{"formula": "Rb2MnFeCl6", "sg": "Immm", "xc": "r2SCAN+U+rVV10", "m_e* (DOS) [m₀]": 2.1, "effective conduction band density of states (300 K) [per cm³]": 7.6e+19, "energy difference from the first conduction band to the next with the same spin [eV]": 0.32, "spin splitting between the conduction band edges [eV]": 1.07, "hole effective mass m_h* [m₀]": 5.7, "hole density-of-states effective mass [m₀]": 3.0}
{"formula": "Sc₂Pd₂Ga", "sg": "No. 15", "xc": "r2SCAN", "σ_abs/V for a small spherical nanoparticle in water at λ = 400–700 nm [μm²/μm³]": 20, "σ_abs/V for a small spherical nanoparticle in water at λ = 700–1350 nm [μm²/μm³]": 5.3}
{"formula": "YNiGaGe₂", "sg": "No. 65", "xc": "HSE06", "calculated band gap E_g [eV]": 0.00}
{"formula": "Pt5InP", "sg": "P4/mmm", "xc": "r2SCAN", "reflectivity for light of wavelength 450 nm [%]": 59, "reflectivity for light of wavelength 550 nm [%]": 59, "reflectivity for light of wavelength 633 nm [%]": 58, "reflectivity for light of wavelength 650 nm [%]": 59}
{"formula": "RaCa(BO₃)F", "sg": "No. 8", "xc": "r2SCAN", "mean net atomic charge of Ra from Bader analysis [e]": 1.69, "mean net atomic charge of Ca from Bader analysis [e]": 1.61, "mean net atomic charge of B from Bader analysis [e]": 2.39, "mean net atomic charge of O from Bader analysis [e]": -1.61, "mean net atomic charge of F from Bader analysis [e]": -0.86}
{"formula": "YTiF₇", "sg": "No. 14", "xc": "r2SCAN + spin-orbit coupling", "SOC-induced valence-band spin splitting [meV]": 0.00, "spin-splitting parameter α of the valence band [eV Å]": 0.00, "spin-orbit-induced spin splitting in the conduction band [meV]": 0.00, "spin-splitting coefficient α_CB [eV Å]": 0.00}
{"formula": "Ca₃Pd₃TlPb₂", "sg": "No. 38", "xc": "r2SCAN", "ρλ along the worst axis [×10⁻¹⁶ Ω m²]": 24.5}
{"formula": "Pt2SeS3", "sg": "C2/m", "xc": "r2SCAN+rVV10", "principal component of the electric field gradient at the selenium site [×10²¹ V/m²]": -7.39, "electric field gradient asymmetry η at the selenium nucleus": 0.14}
{"formula": "Ag₂CdGeTe₂Se₂", "sg": "No. 5", "xc": "r2SCAN+rVV10", "occupation n_4d per Ag atom": 9.9, "band center ε_4d − E_VBM of occupied Ag states [eV]": -3.75, "occupation n_4d per Cd atom": 10, "band center ε_4d − E_VBM of occupied Cd states [eV]": -8.74, "occupation n_4s per Ge atom": 1.4, "band center ε_4s − E_VBM of occupied Ge states [eV]": -9.72}
{"formula": "Ra₂CeUO₆", "sg": "No. 225", "xc": "r2SCAN+U", "mean net atomic charge of Ra from Bader analysis [e]": 1.62, "mean net atomic charge of Ce from Bader analysis [e]": 2.08, "mean net atomic charge of U from Bader analysis [e]": 2.76, "mean net atomic charge of O from Bader analysis [e]": -1.35}
{"formula": "Ag₃NbF₈", "sg": "No. 21", "xc": "r2SCAN + spin-orbit coupling", "SOC-induced valence-band spin splitting [meV]": 18, "spin-orbit-induced spin splitting in the conduction band [meV]": 6, "spin-splitting coefficient α_CB [eV Å]": 0.06}
{"formula": "BaZrCl₆", "sg": "No. 15", "xc": "r2SCAN+rVV10 shifted to the HSE06 gap", "refractive index n (λ → ∞)": 1.84, "ion-clamped dielectric constant": 3.40, "refractive index at 589 nm": 1.89, "birefringence Δn at long wavelengths": 0.036, "birefringence at 589 nm": 0.042, "Abbe coefficient": 27}